Relaxed structures from a DFT study of these cases:
- an N vacancy with added H near the interface of Al2O3 on GaN(0001)
- an N vacancy near the interface of Al2O3 on GaN(0001)

They can include metastable forms and reference structures, such as a clean host or a free molecule. Learned potentials proposed many of the starting structures, and made any amorphous part.

A periodic cell (Al52Ga75H5N74O79), relaxed in r2SCAN:
285
Lattice="11.4785 0 0 -0.4415 11.47 0 -0.3313 -0.3754 23.6772" pbc="T T T"
N 7.891 5.501 0.041
N 0.813 10.091 0.039
N 8.772 2.466 0.117
N 2.547 4.009 0.069
N 10.979 4.79 0.129
N 6.99 8.56 0.147
N 6.57 0.183 0.227
N 0.354 1.694 0.196
N 4.776 6.272 0.163
N 1.708 7.068 0.25
N 3.93 9.372 0.185
N 10.068 7.833 0.297
N 9.178 10.896 0.286
Ga 5.184 1.487 0.665
Ga 2.179 2.196 0.692
Ga 7.382 3.742 0.676
Ga 4.34 4.47 0.73
Ga 2.565 10.632 0.738
Ga 10.502 3.021 0.79
Ga 1.251 5.247 0.798
Ga 9.605 6.004 0.818
Ga 6.586 6.755 0.765
Ga 3.507 7.579 0.811
Ga 0.365 8.36 0.838
Ga 5.698 9.838 0.815
Ga 10.989 11.343 0.804
Ga 8.329 0.743 0.858
Ga 8.71 9.09 0.888
N 5.213 1.445 2.655
N 2.135 2.198 2.659
N 10.54 2.995 2.746
N 7.433 3.733 2.674
N 4.351 4.491 2.685
N 1.267 5.267 2.739
N 6.574 6.795 2.721
N 3.471 7.571 2.749
N 5.686 9.869 2.75
N 2.56 10.628 2.7
N 10.981 11.381 2.748
N 8.324 0.71 2.785
N 9.656 6.012 2.773
N 0.382 8.329 2.774
N 8.755 9.099 2.811
Ga 3.458 0.94 3.332
Ga 5.677 3.216 3.321
Ga 2.594 3.972 3.323
Ga 4.805 6.272 3.325
Ga 3.903 9.377 3.343
Ga 6.542 0.199 3.364
Ga 0.38 1.706 3.371
Ga 8.767 2.501 3.39
Ga 11.002 4.766 3.437
Ga 7.875 5.501 3.364
Ga 1.707 7.042 3.392
Ga 10.085 7.806 3.402
Ga 6.985 8.577 3.4
Ga 0.819 10.112 3.407
Ga 9.207 10.893 3.406
N 6.556 0.202 5.312
N 3.45 0.928 5.293
N 0.364 1.702 5.334
N 5.693 3.216 5.279
N 2.626 3.946 5.256
N 7.88 5.514 5.313
N 4.809 6.287 5.272
N 1.721 7.042 5.345
N 6.99 8.598 5.343
N 3.908 9.391 5.287
N 8.793 2.495 5.351
N 11.045 4.787 5.418
N 10.081 7.807 5.352
N 0.801 10.092 5.356
N 9.207 10.891 5.353
Ga 5.209 1.451 5.94
Ga 4.375 4.496 5.893
Ga 6.565 6.802 5.943
Ga 3.503 7.591 5.851
Ga 5.668 9.894 5.948
Ga -0.065 -0.083 6.004
Ga 8.322 0.704 5.972
Ga 2.133 2.198 5.952
Ga 10.559 3.006 6.028
Ga 7.437 3.741 5.968
Ga 9.636 6.021 5.993
Ga 0.373 8.293 5.992
Ga 8.765 9.101 5.974
Ga 2.563 10.628 5.963
Ga 1.403 5.238 6.076
N 4.37 4.517 7.837
N 3.607 7.681 7.792
N 8.306 0.7 7.927
N 5.165 1.452 7.888
N 2.086 2.236 7.914
N 7.401 3.733 7.923
N 9.464 6.045 7.926
N 6.512 6.847 7.886
N 0.32 8.241 7.946
N 8.737 9.125 7.925
N 5.655 9.934 7.896
N 2.519 10.638 7.915
N -0.065 -0.101 7.962
N 10.536 3.031 8.001
H 2.643 7.518 8.059
Ga 2.542 4.092 8.372
Ga 5.624 3.22 8.516
Ga 4.773 6.295 8.474
Ga 6.956 8.64 8.521
Ga 3.903 9.453 8.54
Ga 6.52 0.238 8.569
Ga 3.404 0.956 8.568
Ga 0.341 1.69 8.633
Ga 8.743 2.475 8.572
Ga 7.753 5.535 8.577
Ga 9.968 7.797 8.594
Ga 0.792 10.031 8.616
Ga 9.192 10.899 8.592
Ga 0.948 6.55 8.739
Ga 10.752 4.839 8.769
N 5.57 3.248 10.45
N 2.516 3.998 10.397
N 4.721 6.327 10.387
N 6.431 0.259 10.522
N 3.358 0.921 10.524
N 8.681 2.431 10.509
N 7.733 5.537 10.544
N 6.939 8.676 10.453
N 3.814 9.372 10.464
N 9.177 10.883 10.538
N 0.291 1.618 10.624
N 1.623 6.975 10.582
N 10.005 7.739 10.556
N 0.764 9.99 10.576
N 10.728 4.69 10.755
Ga 4.299 4.566 11.034
Ga 2.07 2.221 11.126
Ga 7.34 3.715 11.063
Ga 1.125 5.158 11.055
Ga 6.439 6.882 11.078
Ga 3.413 7.579 11.05
Ga 8.724 9.11 11.109
Ga 5.582 9.929 11.082
Ga 8.227 0.652 11.203
Ga 5.078 1.526 11.195
Ga 10.405 2.865 11.224
Ga 2.496 10.602 11.196
Ga 9.44 6.02 11.346
Ga 0.284 8.216 11.268
Ga -0.542 11.249 11.299
H 8.255 0.572 12.736
O 6.52 7.418 12.835
O 7.286 3.353 12.886
O 4.735 4.794 12.882
O 1.134 4.978 12.884
O 3.83 7.52 12.863
O 9.029 8.957 12.937
O 5.261 10.029 12.889
O 4.662 1.991 12.995
O 1.834 2.417 12.972
O -0.286 10.675 13.094
O 2.508 10.813 13.069
O 10.393 2.926 13.16
O 8.949 6.144 13.183
O 0.178 7.813 13.163
Al 8.072 7.686 13.678
Al 5.592 3.346 13.757
Al 0.545 3.516 13.795
Al 5.23 8.415 13.805
Al 8.703 2.906 13.926
Al 4 6.082 13.896
Al 0.826 6.354 13.947
Al 4.089 10.935 13.985
Al 10.53 9.171 14.09
Al 1.102 11.086 14.289
Al 2.963 2.347 14.371
O 8.655 1.329 14.77
O 2.416 6.209 14.766
O -0.302 5.247 14.855
Al 9.323 5.76 14.943
O 6.932 8.64 14.865
O 5.566 0.476 15.007
O 4.139 3.618 14.985
O 4.206 9.44 14.988
O 5.048 6.878 15.051
O 9.628 7.647 15.124
O 0.449 0.746 15.19
O 3.124 0.693 15.15
O 6.657 2.982 15.228
O 8.951 4.044 15.198
O 0.693 9.574 15.225
O 9.43 10.258 15.226
O 1.449 3.081 15.303
Al 10.166 0.513 15.369
Al 7.037 1.178 15.602
O 7.501 5.961 15.679
Al 7.948 9.652 15.948
Al 6.468 7.335 16.127
Al 7.444 4.234 16.301
Al 4.526 0.852 16.5
Al 2.427 6.514 16.506
Al 0.682 2 16.61
O 7.251 11.1 16.577
Al 4.321 3.97 16.715
Al -0.154 5.13 16.653
Al 4.065 9.18 16.681
O 10.358 1.512 16.807
O 0.734 6.596 16.882
O 2.604 8.224 16.866
Al 0.956 9.035 16.886
O 9.719 5.852 16.973
Al 9.592 7.637 17.044
O 7.945 8.293 17.097
O 6.161 1.458 17.217
O 3.819 2.367 17.273
O 5.904 4.524 17.369
O 3.208 5.222 17.414
O 5.317 8.065 17.357
O 10.741 8.927 17.447
O 0.093 3.61 17.48
O 3.994 10.774 17.475
O 8.506 3.832 17.777
Al 9.548 2.461 18.016
Al 7.148 0.377 18.09
O 1.529 1.402 18.114
O 1.549 9.846 18.463
Al 9.061 5.373 18.704
O 8.51 1.189 18.752
Al 3.311 2.32 18.966
O 9.69 7.235 19.02
Al 5.078 7.686 19.073
Al 10.279 9.326 19.131
Al 1.547 -0.021 19.193
Al 5.895 4.638 19.196
O 5.918 10.807 19.268
O -0.618 11.042 19.314
Al 0.33 3.488 19.36
O 2.159 3.68 19.366
O 10.722 4.977 19.423
Al 2.932 5.332 19.376
O 4.653 6.016 19.419
O 3.755 8.825 19.433
O 8.694 10.141 19.372
Al 4.106 10.664 19.373
O 10.574 2.223 19.473
O 1.676 6.65 19.455
O 3.403 0.606 19.604
Al 1.949 8.456 19.649
Al 9.879 0.523 19.684
O 4.826 3.264 19.672
O 7.536 5.214 19.707
Al -0.195 6.678 19.82
O 6.51 8.103 19.938
Al 7.126 9.695 19.87
O 0.121 8.511 20.085
O 1.595 -0.281 21.137
O 6.758 2.09 21.343
O 0.545 3.632 21.301
O 3.055 5.15 21.303
O 3.994 10.63 21.329
O 9.348 0.644 21.417
O 5.819 4.774 21.534
O 2.052 8.651 21.473
O 3.422 2.29 21.554
Al 5.261 2.938 21.553
O 8.981 3.865 21.578
O 10.794 6.317 21.558
O 7.256 9.767 21.64
Al 3.176 0.463 21.676
Al 7.617 5.135 21.651
O 8.036 6.925 21.726
O 4.846 7.648 21.74
O 10.039 9.266 21.747
Al 0.49 9.596 21.77
Al 8.37 2.143 21.908
Al 2.248 3.648 21.852
Al 10.625 4.521 21.927
Al 6.649 8.076 21.889
Al 4.494 5.902 21.98
Al 3.679 9.009 22.007
Al 9.643 7.528 22.148
Al 8.781 10.487 22.143
H 6.281 -0.218 22.884
H -0.015 1.3 22.852
H 1.372 6.721 22.907
N 3.114 0.514 23.647
N 5.29 2.865 23.641

A periodic cell (Al52Ga75H5N74O79), relaxed in r2SCAN:
285
Lattice="11.4785 0 0 -0.4415 11.47 0 -0.3313 -0.3754 23.6772" pbc="T T T"
N 7.848 5.492 0.022
N 0.792 10.071 0.041
N 8.731 2.447 0.093
N 2.523 3.995 0.06
N 10.943 4.777 0.112
N 6.96 8.55 0.148
N 6.537 0.159 0.227
N 0.334 1.67 0.166
N 4.742 6.261 0.161
N 1.677 7.05 0.249
N 3.901 9.35 0.189
N 10.042 7.833 0.287
N 9.153 10.887 0.279
Ga 5.158 1.471 0.658
Ga 2.156 2.179 0.675
Ga 10.47 2.988 0.735
Ga 7.353 3.731 0.66
Ga 4.315 4.458 0.725
Ga 2.542 10.613 0.743
Ga 8.295 0.725 0.846
Ga 1.221 5.228 0.781
Ga 9.559 6.005 0.775
Ga 6.547 6.746 0.764
Ga 3.471 7.559 0.822
Ga 0.341 8.341 0.843
Ga 5.662 9.818 0.827
Ga 10.966 11.324 0.795
Ga 8.679 9.083 0.881
N 5.187 1.425 2.649
N 2.113 2.175 2.642
N 10.496 2.943 2.686
N 7.406 3.719 2.66
N 4.325 4.48 2.682
N 1.213 5.23 2.732
N 9.584 6.019 2.721
N 6.519 6.786 2.723
N 2.537 10.601 2.707
N 10.955 11.36 2.739
N 8.285 0.685 2.775
N 3.416 7.54 2.764
N 0.355 8.299 2.785
N 8.717 9.088 2.804
N 5.638 9.842 2.764
Ga 3.435 0.917 3.328
Ga 0.358 1.688 3.345
Ga 5.652 3.195 3.304
Ga 2.566 3.949 3.31
Ga 10.9 4.73 3.285
Ga 7.821 5.494 3.349
Ga 6.507 0.171 3.366
Ga 8.731 2.474 3.369
Ga 4.755 6.261 3.35
Ga 1.661 6.991 3.421
Ga 10.047 7.795 3.387
Ga 6.951 8.562 3.405
Ga 3.86 9.335 3.374
Ga 0.793 10.091 3.405
Ga 9.178 10.88 3.397
N 2.67 3.899 5.223
N 10.761 4.751 5.247
N 6.535 0.166 5.317
N 3.444 0.897 5.288
N 0.364 1.702 5.308
N 8.783 2.473 5.331
N 5.715 3.173 5.263
N 7.798 5.517 5.301
N 4.746 6.282 5.309
N 10.046 7.81 5.337
N 6.961 8.587 5.347
N 3.862 9.336 5.33
N 0.779 10.079 5.349
N 9.189 10.888 5.343
H 0.152 5.248 5.421
N 1.651 6.958 5.39
Ga 5.2 1.422 5.943
Ga 2.138 2.175 5.945
Ga 4.443 4.448 5.895
Ga -0.083 -0.084 5.992
Ga 8.299 0.69 5.972
Ga 10.543 2.967 6.015
Ga 7.442 3.726 5.96
Ga 9.509 6.07 5.987
Ga 6.504 6.806 5.96
Ga 3.428 7.573 5.985
Ga 0.332 8.29 6.013
Ga 8.735 9.109 5.98
Ga 5.631 9.865 5.97
Ga 2.538 10.61 5.978
Ga 1.888 5.248 6.382
N 4.439 4.487 7.849
N -0.09 -0.046 7.945
N 8.298 0.716 7.925
N 5.184 1.444 7.888
N 2.119 2.182 7.908
N 7.445 3.748 7.908
N 9.524 6.082 7.916
N 6.496 6.84 7.9
N 3.294 7.508 7.936
N 0.28 8.367 7.947
N 8.721 9.139 7.927
N 5.587 9.88 7.915
N 2.516 10.623 7.923
N 10.59 3.095 7.964
Ga 2.643 3.98 8.413
Ga 5.689 3.203 8.526
Ga 4.727 6.307 8.492
Ga 6.945 8.635 8.528
Ga 6.51 0.205 8.567
Ga 3.437 0.917 8.576
Ga 0.351 1.726 8.617
Ga 8.794 2.509 8.554
Ga 7.797 5.549 8.576
Ga 10.006 7.836 8.598
Ga 3.806 9.324 8.552
Ga 0.764 10.114 8.616
Ga 9.184 10.916 8.588
Ga 10.974 4.994 8.671
Ga 1.423 6.959 8.675
N 2.56 4.024 10.39
N 4.748 6.346 10.412
N 6.46 0.273 10.519
N 3.383 0.939 10.529
N 8.725 2.47 10.487
N 5.612 3.257 10.453
N 7.772 5.556 10.537
N 6.958 8.691 10.46
N 3.828 9.391 10.483
N 9.195 10.911 10.535
N 0.315 1.66 10.606
N 10.029 7.78 10.554
N 0.77 10.045 10.578
N 10.802 4.768 10.656
N 1.668 7.072 10.65
Ga 4.347 4.581 11.04
Ga 1.175 5.241 10.994
Ga 2.095 2.245 11.122
Ga 7.378 3.737 11.061
Ga 6.473 6.894 11.082
Ga 3.459 7.611 11.105
Ga 8.741 9.138 11.11
Ga 5.599 9.945 11.075
Ga 8.257 0.692 11.185
Ga 5.107 1.537 11.196
Ga 10.452 2.948 11.166
Ga 2.509 10.623 11.203
Ga -0.09 -0.173 11.305
Ga 9.489 6.05 11.313
Ga 0.296 8.271 11.285
H 8.288 0.638 12.719
O 1.14 5.016 12.837
O 6.558 7.416 12.845
O 7.31 3.363 12.881
O 4.769 4.804 12.886
O 3.88 7.537 12.9
O 9.047 8.985 12.939
O 5.297 10.036 12.888
O 4.685 2.002 12.988
O 1.855 2.449 12.961
O 10.415 2.981 13.112
O -0.27 10.711 13.101
O 2.529 10.819 13.079
O 8.993 6.155 13.162
O 0.184 7.849 13.178
Al 8.113 7.695 13.679
Al 5.611 3.352 13.752
Al 0.563 3.56 13.767
Al 5.275 8.423 13.814
Al 8.738 2.915 13.898
Al 4.034 6.084 13.908
Al 0.846 6.377 13.921
Al 4.119 10.931 13.974
Al 10.549 9.199 14.091
Al 1.123 11.103 14.307
Al 2.966 2.365 14.372
O 2.435 6.208 14.748
O 8.671 1.345 14.763
O -0.276 5.263 14.839
Al 9.345 5.76 14.925
O 6.948 8.646 14.866
O 5.571 0.489 15
O 4.145 3.632 14.979
O 4.241 9.449 14.989
O 5.069 6.871 15.076
O 9.619 7.652 15.119
O 3.12 0.713 15.153
O 0.46 0.761 15.203
O 6.66 2.992 15.227
O 8.963 4.049 15.181
O 0.7 9.584 15.23
O 9.443 10.273 15.234
O 1.45 3.103 15.284
Al 10.178 0.529 15.373
Al 7.045 1.192 15.593
O 7.524 5.969 15.686
Al 7.958 9.662 15.946
Al 6.487 7.342 16.137
Al 7.45 4.244 16.287
Al 4.526 0.86 16.49
Al 2.455 6.527 16.483
Al 0.689 2.03 16.604
Al -0.121 5.161 16.638
O 7.253 11.11 16.568
Al 4.322 3.975 16.71
Al 4.084 9.193 16.678
O 10.363 1.55 16.8
O 0.75 6.656 16.835
O 2.633 8.23 16.854
Al 0.953 8.983 16.874
O 9.746 5.852 16.969
Al 9.585 7.634 17.036
O 7.947 8.305 17.101
O 6.16 1.466 17.21
O 3.814 2.373 17.263
O 5.902 4.531 17.363
O 3.194 5.221 17.405
O 5.331 8.079 17.364
O 10.733 8.918 17.441
O 0.138 3.65 17.476
O 3.996 10.784 17.473
O 8.503 3.841 17.766
Al 9.52 2.458 18.014
Al 7.133 0.372 18.081
O 1.533 1.415 18.117
O 1.537 9.828 18.454
O 8.497 1.182 18.746
Al 9.055 5.374 18.699
Al 3.281 2.311 18.947
O 9.675 7.225 19.018
Al 5.066 7.684 19.07
Al 10.275 9.331 19.118
Al 1.542 -0.032 19.176
Al 5.878 4.636 19.189
O 5.912 10.802 19.265
O -0.626 11.047 19.29
Al 0.321 3.491 19.351
O 2.148 3.679 19.375
O 10.703 4.97 19.44
Al 2.917 5.33 19.369
O 4.635 6.016 19.41
O 1.653 6.646 19.442
O 3.743 8.822 19.433
O 8.688 10.138 19.375
Al 4.099 10.659 19.372
O 10.562 2.227 19.456
O 3.39 0.596 19.601
Al 1.936 8.451 19.645
Al 9.872 0.522 19.676
O 4.802 3.263 19.66
O 7.521 5.21 19.699
Al -0.213 6.677 19.825
O 6.497 8.096 19.94
Al 7.118 9.687 19.865
O 0.103 8.51 20.084
O 1.577 -0.295 21.13
O 6.727 2.078 21.32
O 0.525 3.621 21.296
O 3.031 5.149 21.299
O 3.978 10.619 21.331
O 9.332 0.642 21.405
Al 5.232 2.93 21.535
O 5.792 4.767 21.521
O 2.035 8.638 21.47
O 3.401 2.279 21.55
O 8.952 3.856 21.568
Al 7.59 5.131 21.637
O 10.777 6.318 21.561
O 7.24 9.761 21.637
Al 3.158 0.451 21.669
O 8.017 6.92 21.724
O 4.827 7.64 21.739
O 10.024 9.268 21.744
Al 2.228 3.64 21.838
Al 0.474 9.584 21.768
Al 8.337 2.133 21.886
Al 10.6 4.514 21.903
Al 6.628 8.071 21.887
Al 4.47 5.895 21.978
Al 3.659 8.997 22.01
Al 9.623 7.531 22.139
Al 8.764 10.485 22.135
H -0.019 1.262 22.823
H 6.246 -0.253 22.883
H 1.345 6.71 22.906
N 3.09 0.494 23.642
N 5.262 2.851 23.633

A periodic cell (Al52Ga75H5N74O79, charge +1, net moment 1 μB), relaxed in HSE06:
285
Lattice="11.4785 0 0 -0.4415 11.47 0 -0.3313 -0.3754 23.6772" pbc="T T T"
N 7.864 5.494 0.046
N 0.797 10.083 0.043
N 8.745 2.452 0.117
N 2.531 3.998 0.073
N 10.957 4.781 0.126
N 6.545 0.166 0.239
N 0.336 1.68 0.188
N 4.754 6.264 0.164
N 6.965 8.551 0.156
N 3.909 9.359 0.186
N 1.687 7.059 0.258
N 10.047 7.828 0.295
N 9.158 10.886 0.284
Ga 5.165 1.477 0.664
Ga 2.161 2.181 0.677
Ga 7.361 3.733 0.669
Ga 4.324 4.465 0.727
Ga 2.549 10.619 0.737
Ga 10.479 3.003 0.763
Ga 1.23 5.237 0.788
Ga 9.579 6 0.797
Ga 6.56 6.747 0.767
Ga 3.487 7.569 0.809
Ga 0.343 8.353 0.83
Ga 5.67 9.823 0.826
Ga 10.968 11.332 0.796
Ga 8.305 0.727 0.852
Ga 8.687 9.082 0.882
N 2.117 2.176 2.65
N 5.193 1.435 2.662
N 10.51 2.967 2.722
N 7.41 3.724 2.677
N 4.333 4.486 2.691
N 1.24 5.251 2.744
N 6.537 6.783 2.734
N 2.546 10.608 2.708
N 10.957 11.368 2.743
N 8.295 0.689 2.783
N 9.619 6.011 2.756
N 3.444 7.556 2.753
N 0.356 8.325 2.771
N 8.727 9.087 2.809
N 5.651 9.849 2.767
Ga 3.442 0.921 3.327
Ga 0.359 1.691 3.349
Ga 5.656 3.206 3.317
Ga 2.581 3.944 3.287
Ga 4.77 6.267 3.346
Ga 6.514 0.179 3.363
Ga 8.736 2.48 3.37
Ga 10.944 4.743 3.362
Ga 7.845 5.495 3.356
Ga 1.681 7.044 3.366
Ga 10.059 7.801 3.386
Ga 6.961 8.564 3.402
Ga 3.874 9.348 3.37
Ga 0.799 10.108 3.397
Ga 9.183 10.879 3.396
N 2.6 3.923 5.237
N 6.525 0.172 5.318
N 3.435 0.912 5.294
N 0.352 1.691 5.317
N 8.76 2.47 5.336
N 5.665 3.21 5.286
N 10.964 4.748 5.347
N 7.858 5.513 5.316
N 4.759 6.282 5.31
N 1.665 7.024 5.34
N 10.062 7.803 5.343
N 6.968 8.582 5.349
N 3.865 9.335 5.331
N 0.784 10.094 5.348
N 9.188 10.877 5.348
Ga 1.294 5.199 5.789
Ga 5.194 1.437 5.937
Ga 2.117 2.172 5.94
Ga 7.42 3.734 5.947
Ga 4.343 4.484 5.893
Ga 6.532 6.792 5.945
Ga 11.391 -0.088 5.988
Ga 8.294 0.679 5.959
Ga 10.524 2.966 5.986
Ga 9.618 6.025 5.963
Ga 3.428 7.55 5.955
Ga 0.34 8.311 5.979
Ga 8.743 9.09 5.974
Ga 5.634 9.861 5.954
Ga 2.546 10.613 5.967
H 1.592 4.954 7.49
N 4.335 4.508 7.848
N -0.088 -0.072 7.949
N 8.292 0.683 7.916
N 5.171 1.449 7.888
N 2.094 2.183 7.912
N 7.42 3.747 7.902
N 9.575 6.047 7.919
N 6.512 6.823 7.894
N 3.361 7.539 7.917
N 0.314 8.332 7.939
N 8.749 9.101 7.928
N 5.613 9.877 7.905
N 2.521 10.62 7.921
N 10.546 3.014 7.96
Ga 8.739 2.462 8.546
Ga 5.655 3.221 8.502
Ga 2.67 3.886 8.521
Ga 4.747 6.302 8.497
Ga 6.963 8.623 8.521
Ga 3.85 9.359 8.544
Ga 6.507 0.201 8.553
Ga 3.43 0.91 8.579
Ga 0.34 1.686 8.64
Ga 7.802 5.541 8.566
Ga 10.038 7.808 8.606
Ga 0.772 10.115 8.619
Ga 9.183 10.888 8.584
Ga 10.777 4.795 8.705
Ga 1.62 7.165 8.69
N 5.612 3.265 10.425
N 2.566 4.003 10.448
N 4.763 6.333 10.416
N 6.471 0.258 10.499
N 3.383 0.939 10.53
N 8.727 2.464 10.477
N 7.792 5.546 10.526
N 6.972 8.679 10.451
N 3.838 9.386 10.479
N 9.204 10.896 10.53
N 0.328 1.646 10.629
N 10.82 4.749 10.634
N 1.685 7.064 10.626
N 10.051 7.764 10.556
N 0.786 10.029 10.579
Ga 1.188 5.237 11
Ga 7.377 3.728 11.057
Ga 4.366 4.572 11.072
Ga 6.495 6.887 11.083
Ga 3.494 7.608 11.116
Ga 8.751 9.124 11.11
Ga 5.617 9.936 11.072
Ga 8.262 0.68 11.173
Ga 5.133 1.53 11.169
Ga 2.103 2.222 11.196
Ga 10.449 2.914 11.188
Ga 2.524 10.623 11.214
Ga 9.492 6.049 11.323
Ga 0.304 8.267 11.303
Ga -0.526 11.276 11.309
H 8.3 0.644 12.711
O 1.099 5.04 12.831
O 6.58 7.41 12.84
O 4.773 1.951 12.936
O 7.303 3.375 12.872
O 4.747 4.78 12.913
O 3.89 7.522 12.902
O 9.068 8.969 12.932
O 5.311 10.012 12.882
O 1.842 2.483 13.023
O 10.386 2.998 13.105
O -0.252 10.704 13.097
O 2.543 10.835 13.089
O 9.01 6.147 13.16
O 0.209 7.853 13.184
Al 8.132 7.689 13.688
Al 5.594 3.307 13.752
Al 0.508 3.602 13.798
Al 5.294 8.404 13.823
Al 8.7 2.911 13.909
Al 4.036 6.081 13.924
Al 0.839 6.38 13.952
Al 4.144 10.91 13.957
Al 10.559 9.206 14.098
Al 1.123 11.128 14.319
Al 2.85 2.394 14.508
O 8.653 1.332 14.753
O -0.286 5.232 14.83
O 2.435 6.198 14.757
Al 9.332 5.751 14.94
O 6.962 8.636 14.864
O 5.534 0.486 15.009
O 4.128 3.585 15
O 4.25 9.437 14.985
O 5.086 6.873 15.066
O 9.631 7.64 15.115
O 3.057 0.736 15.198
O 0.424 0.779 15.187
O 6.666 2.981 15.217
O 8.964 4.036 15.188
O 0.697 9.614 15.239
O 9.441 10.261 15.226
O 1.369 3.134 15.342
Al 10.149 0.517 15.376
Al 7.026 1.174 15.593
O 7.522 5.956 15.679
Al 7.964 9.649 15.951
Al 6.498 7.335 16.139
Al 7.455 4.23 16.297
Al 4.506 0.847 16.503
Al 2.432 6.503 16.505
Al 0.635 1.992 16.639
Al -0.148 5.093 16.638
O 7.253 11.101 16.558
Al 4.335 3.958 16.732
Al 4.072 9.169 16.674
O 10.332 1.486 16.828
O 2.596 8.223 16.845
O 0.745 6.549 16.856
Al 0.965 9.062 16.891
O 9.735 5.833 16.958
Al 9.605 7.616 17.043
O 7.96 8.286 17.093
O 6.152 1.445 17.204
O 3.81 2.363 17.286
O 5.913 4.515 17.372
O 3.218 5.214 17.412
O 5.324 8.061 17.36
O 10.753 8.906 17.445
O 0.04 3.587 17.506
O 3.98 10.764 17.468
O 8.505 3.829 17.774
Al 9.542 2.459 18.031
Al 7.14 0.367 18.078
O 1.507 1.402 18.128
O 1.541 9.845 18.471
Al 9.06 5.36 18.704
O 8.494 1.18 18.754
Al 3.295 2.319 18.977
O 9.688 7.209 19.003
Al 5.067 7.684 19.075
Al 10.278 9.325 19.124
Al 1.534 -0.024 19.203
Al 5.887 4.637 19.2
O 5.907 10.796 19.255
O -0.631 11.036 19.313
Al 0.312 3.474 19.379
O 2.139 3.678 19.37
Al 2.924 5.325 19.378
O 4.644 6.014 19.421
O 1.662 6.645 19.45
O 3.739 8.817 19.43
O 8.687 10.126 19.381
Al 4.091 10.654 19.366
O 10.555 2.21 19.493
O 10.706 4.961 19.452
O 3.388 0.6 19.604
Al 9.861 0.511 19.687
O 4.807 3.271 19.674
O 7.531 5.202 19.709
Al 1.934 8.448 19.652
Al -0.207 6.668 19.821
O 6.492 8.103 19.947
Al 7.113 9.692 19.876
O 0.104 8.502 20.086
O 1.581 -0.289 21.138
O 6.736 2.094 21.348
O 0.533 3.624 21.311
O 3.043 5.142 21.305
O 3.976 10.62 21.325
O 9.323 0.634 21.418
O 5.804 4.771 21.535
O 2.034 8.645 21.473
O 3.407 2.281 21.553
Al 5.241 2.94 21.552
O 8.961 3.857 21.591
Al 7.6 5.128 21.649
O 10.777 6.316 21.561
O 7.241 9.758 21.645
Al 3.164 0.451 21.67
O 8.017 6.918 21.733
O 4.829 7.642 21.745
O 10.029 9.261 21.753
Al 0.476 9.59 21.768
Al 8.346 2.135 21.905
Al 2.236 3.642 21.85
Al 10.606 4.517 21.914
Al 6.63 8.069 21.892
Al 4.48 5.896 21.977
Al 3.661 9.002 22.004
Al 9.625 7.524 22.145
Al 8.766 10.477 22.14
H -0.028 1.281 22.847
H 6.254 -0.244 22.897
H 1.351 6.713 22.917
N 3.099 0.502 23.648
N 5.268 2.857 23.65
